DFT results

* substitutional Au on the Cu site in amorphous Cu$_{50}$Zr$_{50}$, avg. over sites: RPBE on r²SCAN geometries (remark: not checked against measurements; a learned potential made the glass; sites were chosen for an easy hop of the host's atom) binding energy to a neighbouring Cu vacancy (positive if they attract) 0.19 eV
* substitutional W on the Cu site in amorphous Cu$_{50}$Zr$_{50}$, avg. over sites: RPBE on r²SCAN geometries (remark: not checked against measurements; a learned potential made the glass; some hops differ from the host atom's; only 1 site gave a value; sites were chosen for an easy hop of the host's atom) binding energy to a neighbouring Cu vacancy (positive if they attract) 0.15 eV